First-principles data

Formula & Symmetry & System & Theory & Remark & Result \\
\hline
a free-standing (110) film of 6 cation layers cut from tetragonal (P42/nmc) ZrO2 & - & indexed on a 3.6 × 3.6 × 5.2 Å cell, with 1 H2O taken up on each face per 26 Å² cell & HSE06 on r2SCAN+rVV10 geometries & not checked against measurements & bulk energy difference ΔE, parent phase minus monoclinic (P21/c) phase 95.3 meV per cation \\
freestanding (001)-oriented brookite (Pbca) TiO2 film 6 cation layers thick & - & indexed with a = 9.2 Å, b = 5.4 Å, c = 5.1 Å, 2 × (O → NH) per 50 Å² on each surface & one-shot HSE06 on r2SCAN+rVV10 orbitals and geometries & not checked against measurements; sensitive to the arrangement of H; one-shot gaps come out too wide in this compound; the k-mesh can miss a band edge & EA (bulk band edge, mean of both faces) 3.20 eV \\
diamond cubic Si & Fd-3m & Ag on Si's site next to interstitial H, charge +1, spin 1/2, about C1 symmetry, nucleus: Si with 3 Si at 2.32 to 2.35 Å and 1 Ag at 2.52 Å, with the most spin & DD-PBE0 on HSE06 geometries & the isotropic part lacks core polarization & Fermi-contact hyperfine coupling a for silicon-29 -89.6 MHz; ²⁹Si dipolar hyperfine coupling T (A∥ = a_iso + 2T) -34.8 MHz \\
the reaction SiHF* → SiH* + F* on Ru/Si-terminated CsCl-type RuSi(110) & - & - & harmonic transition-state theory on RPBE//rev-vdW-DF2 & the saddle has no imaginary mode on a rigid slab & log10 of the forward rate constant in s⁻¹ at 200 °C 4.2; log10 of the forward rate constant in s⁻¹ at 300 °C 5.6; log10 of the forward rate constant in s⁻¹ at 400 °C 6.6; log10 of the reverse rate constant in s⁻¹ at 300 °C, per site at unit coverages 12.2 \\
Pca2_1 Hf0.5Zr0.5O2 (101) slab in vacuum (4 cation layers) & - & spontaneous polarization along c, Hf/Zr/Hf/Zr plane sequence, 1 OH⁻/37 Å² added to the + face, 1 H⁺/37 Å² to the − face & PBEsol on r2SCAN+rVV10 geometries & not checked against measurements & surface energy γ (mean of both faces, relative to the crystal and free H2O at 0 K) 1.18 J/m2; excess energy over the bulk monoclinic (P21/c) polymorph and free H2O molecules at 0 K 733.0 meV per cation; bulk energy difference ΔE, parent phase minus monoclinic (P21/c) phase 55.2 meV per cation; total-energy change per pair of compensating surface charges, relative to the bare film, with H2O consumed (negative if favored) -2.416 eV \\
Al-doped rutile TiO2 with 1 Al replacing Ti and 1 interstitial H per 8 formula units & - & (101) layer lattice-matched by strain to MoO2, lowest in energy of the arrangements tried, space group P1, parent rutile cell axes, single domain under constant strain at 0 K & DFT (LDA) & the same calculation in r2SCAN+rVV10 missed its lab check; for one orientation of the dopants; the cell is polar, so this may be a frozen ferroelectric's response; undoped rutile TiO2 comes out much too soft & ΔD/(ε0 ΔE) normal to the film between E = ±1 MV/cm 77.0; out-of-plane polarization change ΔP⊥ under a field of 1 MV/cm applied in the stiffer sense 6.68 μC/cm2; capacitive energy density at 1 MV/cm (E ⊥ film plane, stiffer bias direction) 3.31 J/cm³ \\
wurtzite CdSe & P63mc & Co on Cd's site & DD-RSH-CAM & this method missed its lab check & sole stable charge state 0.00 e \\
AuInLi2 & No. 216 & - & r2SCAN + SOC & not checked against measurements & ρ₀λ figure of merit in the constant-mean-free-path approximation 10.0 ×10⁻¹⁶ Ω m² \\
Br2La2P & No. 164 & r2SCAN-relaxed structure & DFT-HSE06 & without dispersion, so weakly bound layers or chains may lie too far apart & average Fermi velocity 6.70 ×10⁵ m/s \\
tetragonal perovskite BaO3Ti & - & point defect Ru_{Ba} & DFT-r2SCAN & the perfect host is probably unstable at 0 K & ruthenium Bader net charge at a total defect charge of +6 2.14 e; ruthenium Bader net charge at a total defect charge of +4 2.12 e; ruthenium Bader net charge at a total defect charge of +2 1.78 e; ruthenium Bader net charge at a total defect charge of +1 1.46 e; ruthenium Bader net charge at a total defect charge of 0 1.14 e; ruthenium Bader net charge at a total defect charge of -1 0.81 e \\
the gas-phase dissociative electron attachment e⁻ + NCl2Br → NCl2 + Br⁻ & - & - & CCSD(T)//ωB97X-D3(BJ) & not checked against measurements & thermodynamic energy threshold E_thr at 0 K -2.22 eV \\
SiH2CH3* dissociation into CH3* and SiH2* on Ni(111) & - & - & harmonic transition-state theory on optB88-vdW//rev-vdW-DF2 & the same calculation in rev-vdW-DF2 missed its lab check on barriers & log10 of the forward rate constant in s⁻¹ at 200 °C 1.8; log10 of the forward rate constant in s⁻¹ at 300 °C 3.6; log10 of the forward rate constant in s⁻¹ at 400 °C 4.9; log10 of the reverse rate constant in s⁻¹ at 300 °C, per site at unit coverages 7.9 \\
amorphous multicomponent oxide with In, Ga and Zn cations in a mole ratio of 1:1:2 & - & O atom (bonded to 2 In and 2 Zn at 1.97 to 2.22 Å), undefected host, quenched structure no. 3 & HSE06 on r2SCAN geometries & such values missed their lab check; a learned potential made the glass & oxygen-17 quadrupolar coupling C_Q 2.14 MHz \\
gaseous CoOI & - & name: iodooxocobalt & ωB97M-V without VV10//ωB97X-D3(BJ) & not checked against measurements & α_iso (static, electronic) 10.6 Å3 \\
4H-CSi & - & Mg_{Si}–H_{i}, 4H polytype, charge +1, spin 1, on the quasi-cubic site of Si, about Cs symmetry, nucleus: C with 3 Si at 1.85 to 1.86 Å and 1 Mg at 2.16 Å, 3.39 Å from the atom with the most spin & PBEsol on HSE06 geometries & - & A_iso(¹³C) 10.5 MHz; dipolar ¹³C hyperfine coupling constant T (A∥ = a_iso + 2T) 11.1 MHz; Voronoi spin population of the atom 0.252 electrons \\
bare W(110) & - & HfI4 adsorbed, 1.13 nm² cell & transition-state theory on r2SCAN+rVV10 & - & Ea(molecular desorption, 250 °C) in the Arrhenius rate law 5.42 eV; log10 of the pre-exponential factor for molecular desorption in s⁻¹ at 250 °C 18.0; log10(k_des/s⁻¹) for molecular desorption at 150 °C -46.6; log10(k_des/s⁻¹) for molecular desorption at 250 °C -34.3; log10(k_des/s⁻¹) for molecular desorption at 350 °C -25.9; log10(k_des/s⁻¹) for molecular desorption at 450 °C -19.9 \\
CuNiSb2 & No. 164 & - & RPBE & not checked against measurements & EPC constant λ 0.334; λtr along the a axis 0.337; λtr along the c axis 0.346; Allen-Dynes logarithmic average phonon frequency 11.5 meV \\
a 2-atom Pt cluster on bare MgO(100) & - & lowest form found, unreacted with the surface & DFT-PBEsol & the same calculation in r2SCAN+rVV10 missed its lab check; the program warned about an electronic state & Eb = (E_slab + n E_atom − E_cluster/slab)/n 3.32 eV \\
HBr on the dehydroxylated, siloxane-bridged α-quartz SiO2(0001) surface & - & not dissociated, surface concentration 0.70E14 cm-2 & r2SCAN+rVV10 & not checked against measurements & adsorbate binding energy Eb (more negative = stronger binding) -0.21 eV \\
5-atom Cu cluster on β-Si3N4(0001) with 6.0 Si-H and 6.0 NH per nm² & - & best structure from the search, no reaction with the substrate & DFT-PBEsol & the same calculation in r2SCAN+rVV10 missed its lab check; rests on an intact structure that is metastable against reacting with the surface & average adatom–adatom binding energy per atom of the cluster, isolated-adatom reference (positive = attractive) 1.36 eV; detachment energy of one atom to an isolated adatom 1.59 eV; formation energy per metal atom (reference: bulk metal) 1.77 eV; Eb = (E_slab + n E_atom − E_cluster/slab)/n 2.31 eV; ΔE of fission into supported clusters of size 3 and 2 1.51 eV \\
gaseous Rh(NH2)⁺ & - & quartet, cation of: amidorhodium & B2GP-PLYP-D3(BJ)//ωB97X-D3(BJ) & the doublet is spin-contaminated, so the true gap may differ much & change in electronic energy from quartet to doublet 0.25 eV \\
Si vacancy with added 4 H near the interface of nitrided SiO2 on 4H-SiC(11-20) & - & 2.2 Å into the 4H-SiC from interface 1 & DFT-HSE06 & one site in one model & net spin moment, q = 0 0.00 μB \\
BCl3 on Ir(111) precovered with 0.25 ML O in fcc sites, (2×2) cell & - & not dissociated, surface concentration 0.98E14 cm-2 & r2SCAN+rVV10 & partly dissociated, with a bond stretched by over 18%; a bond of the surface opens & E_def(surface) 2.09 eV; energy cost of distorting the adsorbate from its free geometry to its adsorbed geometry 3.25 eV; adsorbate-surface interaction energy E_int at the adsorbed geometry -7.54 eV; nonlocal dispersion component of E_ads -0.52 eV; ΔZPE_ads 0.02 eV; ω_max of the adsorbate (harmonic) 1265 cm-1 \\
gaseous Co(NH2) & - & name: amidocobalt & binary-encounter-Bethe (BEB) theory on Hartree-Fock orbitals with an ωB97M-V threshold & not checked against measurements; Hartree-Fock's electronic state may differ from DFT's; spin-contaminated & total ionization cross section at an incident electron energy of 8 eV 0.107 Å²; total ionization cross section at an incident electron energy of 10 eV 0.537 Å²; total ionization cross section at an incident electron energy of 12 eV 1.09 Å²; total ionization cross section at an incident electron energy of 15 eV 1.88 Å²; total ionization cross section at an incident electron energy of 20 eV 3.06 Å²; total ionization cross section at an incident electron energy of 30 eV 4.59 Å² \\